Simulation summary

A Ga atom (bonded to 4 O; 2.87 Å from the defect) at interstitial H (charge -1; as a hydroxyl; nearest metals Ga at 2.4 Å, In at 2.8 Å, Ga at 2.9 Å, Ga at 3.1 Å and Ga at 3.4 Å) in a-InGaO (In:Ga = 1:2) was studied in HSE06 on r2SCAN geometries (remark: such values missed their lab check; a learned potential made the glass; metals trap two of the electrons, and in HSE06 such forms are almost never as stable as charge +1), where its quadrupole coupling C_Q of ⁷¹Ga equals -22.5 MHz.
Within LAK on r2SCAN geometries, a Ga atom (bonded to 4 O; 3.07 Å from the defect) (the higher in coupling of 2 such) at an O vacancy (charge +2; the missing O was bonded to 1 Ga and 2 Zn; nearest metals Zn at 2.3 Å, Zn at 2.4 Å, Zn at 2.9 Å, Ga at 3.0 Å and Ga at 3.1 Å) in amorphous In-Ga-Zn oxide (In:Ga:Zn = 1:3:6) (remark: such values missed their lab check; a learned potential made the glass; includes a lasting rearrangement of the glass) is found to have a quadrupole coupling C_Q of ⁷¹Ga of 18.0 MHz.
A Ga atom (bonded to 5 O; 3.54 Å from the defect) at an O vacancy (charge +2; the missing O was bonded to 1 Ga and 2 Zn; nearest metals Zn at 1.8 Å, Ga at 1.9 Å, Zn at 2.2 Å, Ga at 3.1 Å and Zn at 3.4 Å) in amorphous Ga-Zn oxide (Ga:Zn = 1:2) was studied in r2SCAN meta-GGA (remark: such values missed their lab check; a learned potential made the glass; includes a lasting rearrangement of the glass; the sign means little, as η is near 1), where its quadrupole coupling C_Q of ⁷¹Ga equals 8.3 MHz and its field-gradient asymmetry η equals 0.93.
Within r2SCAN meta-GGA, a Ga atom (bonded to 4 O at 1.80 to 1.92 Å) (the lower in coupling of 2 such) in non-crystalline In–Ga–Zn oxide with [In]:[Ga]:[Zn] = 1:2:1 (quenched structure 5, no defects) (remark: such values missed their lab check; a learned potential made the glass) is found to have a quadrupole coupling C_Q of ⁷¹Ga of -13.0 MHz and a field-gradient asymmetry η of 0.45.
A Ga atom (bonded to 5 O; 3.65 Å from the defect) at an O vacancy (charge 0; the missing O was bonded to 3 Ga and 1 Zn; nearest metals Ga at 1.6 Å, Ga at 1.8 Å, Ga at 2.1 Å, Zn at 2.7 Å and Ga at 3.5 Å) in a-GaZnO (Ga:Zn = 5:1) was studied in HSE06 on r2SCAN geometries (remark: such values missed their lab check; a learned potential made the glass), where its quadrupole coupling C_Q of ⁷¹Ga equals 15.3 MHz.
Within LAK on r2SCAN geometries, a Ga atom (bonded to 4 O; 3.42 Å from the defect) at an O vacancy (charge +2; the missing O was bonded to 2 Ga and 1 Zn; nearest metals Ga at 2.3 Å, Zn at 2.3 Å, Ga at 2.4 Å, Ga at 3.1 Å and Ga at 3.4 Å) in a-GaZnO (Ga:Zn = 2:1) (remark: such values missed their lab check; a learned potential made the glass) is found to have a quadrupole coupling C_Q of ⁷¹Ga of 17.4 MHz.
Within r2SCAN meta-GGA, a Ga atom (bonded to 4 O; 3.67 Å from the defect) at an O vacancy (charge +2; the missing O was bonded to 1 In, 1 Ga and 1 Zn; nearest metals In at 2.1 Å, Ga at 2.4 Å, Zn at 2.7 Å, Ga at 3.6 Å and Ga at 3.7 Å) in amorphous phase of InGaZnO$_4$ (3 K/ps quench) (remark: such values missed their lab check; a learned potential made the glass; includes a lasting rearrangement of the glass; the sign means little, as η is near 1) is found to have a quadrupole coupling C_Q of ⁷¹Ga of -19.2 MHz and a field-gradient asymmetry η of 0.91.
A Ga atom (bonded to 4 O at 1.82 to 1.85 Å) (the higher in coupling of 2 such) in non-crystalline In–Ga–Zn oxide with [In]:[Ga]:[Zn] = 1:4:1 (quenched structure 4, no defects) was studied in r2SCAN meta-GGA (remark: such values missed their lab check; a learned potential made the glass), where its quadrupole coupling C_Q of ⁷¹Ga equals 13.2 MHz and its field-gradient asymmetry η equals 0.79.
Within HSE06 on r2SCAN geometries, a Ga atom (bonded to 5 O; 3.87 Å from the defect) at an O vacancy holding two H (charge +2; as one H on metal and a hydroxyl; the missing O was bonded to 3 Ga; nearest metals Ga at 1.9 Å, Ga at 1.9 Å, Ga at 3.1 Å, Ga at 3.8 Å and Ga at 3.9 Å) in a-InGaO (In:Ga = 1:5) (remark: such values missed their lab check; a learned potential made the glass) is found to have a quadrupole coupling C_Q of ⁷¹Ga of -32.8 MHz.
Within r2SCAN meta-GGA, a Ga atom (bonded to 4 O; 3.80 Å from the defect) at interstitial H (charge -1; as a hydroxyl; nearest metals In at 2.4 Å, In at 2.5 Å, In at 2.5 Å, In at 2.9 Å and Ga at 3.2 Å) in amorphous In-Ga oxide (In:Ga = 2:1) (remark: such values missed their lab check; a learned potential made the glass; it may ionize in a larger cell; metals trap two of the electrons, and in HSE06 such forms are almost never as stable as charge +1; includes a lasting rearrangement of the glass) is found to have a quadrupole coupling C_Q of ⁷¹Ga of 4.2 MHz and a field-gradient asymmetry η of 0.81.
A Ga atom (neighbours O at 1.88, 1.90, 1.91 and 2.03 Å; H at 1.67 Å; nearest metal In at 2.94 Å; 1.67 Å from the defect) at an O vacancy with one H 2.1 Å away (charge -1; as H on metal; the missing O was bonded to 1 In and 2 Ga; the metals nearest to the vacant site are Ga at 1.4 Å, In at 1.7 Å, Ga at 2.5 Å, Ga at 3.4 Å and Ga at 3.4 Å) in amorphous In-Ga oxide (In:Ga = 1:1) was studied in r2SCAN meta-GGA (remark: such values missed their lab check; a learned potential made the glass; the structure isn't a minimum in HSE06; metals trap two of the electrons, and in HSE06 such forms are almost never as stable as charge +1), where its quadrupole coupling C_Q of ⁷¹Ga equals 19.0 MHz and its field-gradient asymmetry η equals 0.51.
Within LAK on r2SCAN geometries, a Ga atom (bonded to 5 O; to 4 O without the defect; 2.87 Å from the defect) at interstitial H (charge +1; as a hydroxyl; nearest metals Zn at 2.6 Å, Ga at 2.8 Å, In at 2.8 Å, In at 2.8 Å and Ga at 2.9 Å) in non-crystalline In–Ga–Zn oxide with [In]:[Ga]:[Zn] = 2:1:3 (remark: such values missed their lab check; a learned potential made the glass; includes a lasting rearrangement of the glass) is found to have a quadrupole coupling C_Q of ⁷¹Ga of 21.4 MHz.